Computed values

According to r²SCAN, Mg2Ir2Al3 (C2/m, #12) has an interband ε2 at 3 eV of 12 and an interband ε2 at 5 eV of 6.9.